Simulation summary

The reaction Mo(CO)6 → Mo(CO)5* + CO* at a full inhibitor layer of hexafluoroacetylacetone (enol) (bound by Hhfac → C5HO2F6* + ½ H2; 2.8 per nm²) on clean TiN(100) (1.78 nm² cell, gas at 10 Pa) was studied in transition-state theory on rev-vdW-DF2//r2SCAN+rVV10 (remark: not checked against measurements; from a constrained structure, not a true saddle; its electronic state is in doubt; with estimated vibrations), where its log10 of the rate constant of the reaction from the adsorbed state in s⁻¹ (250 °C) equals -39.5.
The reaction MoO2Cl2 → MoOCl2* + O* at a full inhibitor layer of ethanol (bound by EtOH → C2H5O* + ½ H2; 6.7 per nm²), less one molecule per cell, on clean W(110) surface (1.48 nm² cell) was studied in rev-vdW-DF2//r2SCAN+rVV10 (remark: not checked against measurements; other bonds change too; the reference layer relaxed to a lower form), where its reaction energy (from the separated reactants to the adsorbed products) equals -3.45 eV.
The reaction Hf(OtBu)4 → Hf(OtBu)3* + OtBu* (Hf(OtBu)4 = tetrakis(tert-butoxo)hafnium) on bare a-HfO$_{2}$ (1.19 nm² cell, gas at 10 Pa) was studied in transition-state theory on optB88-vdW//r2SCAN+rVV10 (remark: r2SCAN+rVV10 missed its lab check on sticking probabilities; crowded by its periodic images; one patch of a glass that a learned potential made; the product can fall back, so it assumes a further step that takes 1 s), where its log10 of the net rate per site in s⁻¹, ignoring competing reactions (150 °C) equals 1.2, its log10 of the net rate per site in s⁻¹, ignoring competing reactions (250 °C) equals 1.1, its log10 of the net rate per site in s⁻¹, ignoring competing reactions (350 °C) equals 1.1 and its log10 of the net rate per site in s⁻¹, ignoring competing reactions (450 °C) equals 1.1.
The reaction F* + MoOCl4 → MoOFCl4* (bound by one of its O in the place of that F) on a-SiO$_{2}$ surface covered with fluorine at 4.1 atoms/nm² (1.45 nm² cell) was studied in ωB97M-V//r2SCAN+rVV10 (remark: not checked against measurements; one patch of a glass that a learned potential made; the slab has a lower form), where its reaction energy (from the separated reactants to the adsorbed products) equals 0.52 eV.